Simulation summary

At the r2SCAN shifted to the HSE06 gap level, Na$_3$CuF$_7$ (Cm) shows a refractive index at 589 nm at 13° to the c axis of 1.50, a refractive index for 589 nm light polarised parallel to the b-axis of 2.32 and a RI at 589 nm (vibration direction 40° from a) of 3.05.
At the r2SCAN+rVV10 shifted to the HSE06 gap level, Tl$_4$Dy$_3$ScS$_8$ (R-3m) shows a refractive index perpendicular to the c axis at 589 nm of 2.79 and an index of refraction for c-polarized light (589 nm) of 2.91.
According to r2SCAN+U shifted to the HSE06 gap, Ca$_2$Fe$_2$O$_5$ (Fmmm) has a n$_a$(589 nm) of 2.12, a refractive index for 589 nm light polarised parallel to the b-axis of 2.03 and an index of refraction for c-polarized light (589 nm) of 2.13.
According to r2SCAN+U shifted to the HSE06 gap, monoclinic UAg₃I₂Br₆ (C2/m, No. 12) has a RI at 589 nm (close to the ab-plane normal) of 1.87, a refractive index for 589 nm light polarised parallel to the b-axis of 1.98 and a RI at 589 nm (vibration direction 6° from a) of 2.25.
According to r2SCAN+rVV10 shifted to the HSE06 gap, C$_{13}$H$_{19}$Cl$_2$NO (P-1) has a refractive index at 589 nm in a direction 36° from the b axis of 1.57, a RI at 589 nm (vibration direction 41° from a) of 1.78 and a refractive index at 589 nm at 54° to the c axis of 1.83.
According to r2SCAN+rVV10 shifted to the HSE06 gap, C12H8CdN10S2 (Aea2) has a n$_a$(589 nm) of 1.96, a refractive index for 589 nm light polarised parallel to the b-axis of 1.95 and an index of refraction for c-polarized light (589 nm) of 1.71.
At the r2SCAN shifted to the HSE06 gap level, SrCrHO$_2$ (P4/mmm) shows a refractive index perpendicular to the c axis at 589 nm of 2.20 and an index of refraction for c-polarized light (589 nm) of 2.54.
At the r2SCAN shifted to the HSE06 gap level, Cs$_2$UO$_2$(P$_2$O$_7$) (Pmmn) shows a n$_a$(589 nm) of 1.65, a refractive index for 589 nm light polarised parallel to the b-axis of 1.64 and an index of refraction for c-polarized light (589 nm) of 1.70.
According to r2SCAN+U shifted to the HSE06 gap, LiNiAsO4 (Imma) has a n$_a$(589 nm) of 1.92, a refractive index for 589 nm light polarised parallel to the b-axis of 1.91 and an index of refraction for c-polarized light (589 nm) of 1.92.
According to r2SCAN+rVV10 shifted to the HSE06 gap, CoOs(NH$_3$)$_6$(SCN)$_6$ (P-1) has a refractive index at 589 nm in a direction 58° from the b axis of 1.89, a RI at 589 nm (vibration direction 32° from a) of 2.13 and a refractive index at 589 nm at 29° to the c axis of 2.21.
According to r2SCAN shifted to the HSE06 gap, SrTaO$_2$N (Pmn2$_1$) has a n$_a$(589 nm) of 2.26, a refractive index for 589 nm light polarised parallel to the b-axis of 2.54 and an index of refraction for c-polarized light (589 nm) of 2.89.
According to r2SCAN shifted to the HSE06 gap, RbNdP4O12 (C2/c) has a refractive index for 589 nm light polarised parallel to the b-axis of 1.60, a RI at 589 nm (vibration direction 12° from a) of 1.60 and a refractive index at 589 nm at 33° to the c axis of 1.63.